Computed values

Calculations on Sb₃AuO₆ (space group P2/m) with HSEsol yield a computed Eg of 1.12 eV.